Within HSE06@PBE, TlTaO3 (Fd-3m) is found to have a calculated band-gap energy of 1.05 eV.